Formula; Space group; System; Functional; Remark; Result
monoclinic PbCO2Cl; C2/m; -; LDA; -; "mean electronic relative permittivity 4.660; long-wavelength refractive index (mean over directions) 2.159"
tetragonal ZnBeSe2; P-4m2; -; r2SCAN+D3(BJ); -; "mean electronic relative permittivity 5.974; long-wavelength refractive index (mean over directions) 2.444; birefringence (extraordinary less ordinary index) 0.024"
K2Li4AsSb; Pmm2; -; GGA-PBEsol; doubtful; "mean electronic relative permittivity 6.589; long-wavelength refractive index (mean over directions) 2.567"
monoclinic Ta2YLaO8; P2; +2.4% biaxial strain in (001), no Poisson relaxation; r2SCAN+D3(BJ); -; "mean electronic relative permittivity 4.273; long-wavelength refractive index (mean over directions) 2.067"